Simulation summary

compound  system  method  remark  Zr 3d5/2 core-level binding energy (CLBE, from the surface's pre-adsorption vacuum level, aligned to one measured peak) [eV]
monoclinic ZrO2(-111) hydroxylated to 4.5 bridged OH groups/nm²  surface Zr atom (bonded to 6 O; 1.8 Å below the adsorbate-free surface's top heavy atom) beside intact adsorbed Ta(NMe2)5, 0.75 nm⁻² coverage  PBEsol ΔSCF on r²SCAN+rVV10 geometries  its lab check passed, but had no case like this; its calibration, in a metal, may not carry over; at best metastable, as a reacted form is lower; a bond of the surface opens; less sure, as electrons probably drifted into a level that the hole pulls down; less sure for a transition metal in a compound  185.80